Calculations on Sr2Ca4N3Cl3 in P-3m1 with HSE06 yield a theoretical least direct gap of 3.21 eV. With r2SCAN+rVV10, we obtain for PbInCl3 in R3c a static dielectric constant of 26.4. Calculations on Ca2Mg2WSb2O12 in C2/m with HSE06 yield a theoretical least direct gap of 4.44 eV. Calculations on Hf4PdAg in P4/mmm with anisotropic Eliashberg theory in PBEsol yield a superconducting temperature by anisotropic Eliashberg theory of 0.8 K. With r2SCAN, we obtain for Co2SbAs in P-6m2 a density of 8.69 g/cm³, an energy above competing phases of 112 meV/atom, a cohesive energy of 3.76 eV/atom and a states at Fermi level of 0.60 per eV per atom. Calculations on Cr2SeSCl2 in Pmm2 with HSE06 yield a theoretical least direct gap of 1.46 eV. Calculations on Al6PbSi4 in R-3c with r2SCAN, for the best-conducting or the mean polarisation yield an energy of the lowest plasmon for the best-conducting or the mean polarisation of 16.08 eV. With the Bethe-Salpeter equation (on r2SCAN's bands), we obtain for K4BaP2Se in I4/mcm (gap: HSE06) a binding energy of the lowest singlet exciton by the Bethe-Salpeter equation of 0.323 eV and a height of the lowest singlet exciton above the lowest triplet of 280.6 meV. Calculations on Ra8ZrSn3O16 in Immm (nonmagnetic calculation) with r2SCAN yield a density of 8.50 g/cm³ and a cohesive energy of 5.28 eV/atom. As measured, LaNiPO (P4/nmm) has a band gap of 0 eV (ZrCuSiAs type, a metal, no gap). With r2SCAN, we obtain for LaNiPO in P4/nmm a theoretical band gap of 0.00 eV. With r2SCAN+rVV10, we obtain for HgBi4P2 in C2/m a density of 8.74 g/cm³, an energy above competing phases of 110 meV/atom, a cohesive energy of 2.46 eV/atom and a states at Fermi level of 0.06 per eV per atom. With r2SCAN, we obtain for LiMg3S3Cl in P4/mmm a density of 2.51 g/cm³ and an energy above competing phases of 23 meV/atom. Calculations on BiThTe in P4/nmm with r2SCAN yield a share of sunlight that a flat surface absorbs of 52 %, a plasmonic quality −ε1/ε2 at 633 nm of 0.00, a reflectance at 633 nm of 35 % and a transmittance of daylight through a film 10 nm thick of 38 %. Calculations on Al2TeSe4 in I4/m with r2SCAN+rVV10 yield a formation energy of -0.72 eV per atom. With r2SCAN, we obtain for K2LiCaAu in P4/nmm a density of 2.60 g/cm³, an energy above competing phases of 32 meV/atom, a cohesive energy of 2.10 eV/atom and a states at Fermi level of 0.56 per eV per atom. Calculations on Ba3H2TeI2 in I4mm with HSE06 yield a theoretical band gap of 2.44 eV. With r2SCAN+rVV10, we obtain for RbWCl6 in R-3 a volume of 26.2 Å³ per atom. Calculations on Li3Cu2Be in Pmm2 with r2SCAN yield a magnetic moment of 0.00 μB per atom. In the lab, HfSiSe (P4/nmm) shows a density of 8.65 g/cm³ (tetragonal, X-ray density). With r2SCAN+D4, we obtain for HfSiSe in P4/nmm a density of 8.70 g/cm³, an energy above competing phases of -51 meV/atom and a states at Fermi level of 0.08 per eV per atom. With r2SCAN, we obtain for BaSn3 in P6_3/mmc a share of sunlight that a flat surface absorbs of 40 %, a plasmonic quality −ε1/ε2 at 532 nm of 0.00, a reflectance at 532 nm of 57 %, a transmittance of daylight through a film 10 nm thick of 22 % and a contrast of the reflectance between polarisations at 532 nm of 13 points. Calculations on Zr3TcH8 in Pm-3m with r2SCAN yield a volume of 8.5 Å³ per atom. Calculations on Li2TbTl in Fm-3m with r2SCAN (remark: 4f moments left out) yield a magnetic moment of 0.00 μB per atom. With PBE, we obtain for Na2TiWO6 in R3 a density of 5.33 g/cm³, an energy above competing phases of 33 meV/atom and a cohesive energy of 5.86 eV/atom. With r2SCAN+rVV10, we obtain for Cs2KScI6 in Fm-3m a density-of-states mass of the electrons of 7.63 mₑ, an electron mass in the lightest direction of 2.54 mₑ, an electron mass in the heaviest direction of 2.54 mₑ, an electrons' distance to the next band at their edge of 0.32 eV, a density-of-states mass of the holes of 5.75 mₑ and a hole mass in the lightest direction of 1.51 mₑ. With r2SCAN, we obtain for Rh2CdIn in Fm-3m a magnetic moment of 0.00 μB per atom. Calculations on Cd2Ti3O8 in C2/m with r2SCAN yield a volume of 12.0 Å³ per atom. With r2SCAN, we obtain for Ag4(PO4)I in P2_1/m a volume of 16.6 Å³ per atom. Calculations on Ba(NO2)I in Pnma with r2SCAN+rVV10 yield a theoretical band gap of 2.27 eV. With r2SCAN, we obtain for NaW4O8 in I4/m a theoretical band gap of 0.00 eV. Calculations on KTi2As2H in P4/mmm with r2SCAN+rVV10 yield a density of 4.04 g/cm³, a cohesive energy of 3.96 eV/atom and a states at Fermi level of 0.524 per eV per atom. With r2SCAN, we obtain for RbAu(IO3)4 in C2 a density of 5.34 g/cm³ and a cohesive energy of 2.86 eV/atom. With r2SCAN+rVV10, we obtain for Pb3Sb2Te6 in P2/m (remark: without LO-TO splitting) a highest zone-center phonon of 147 cm⁻¹.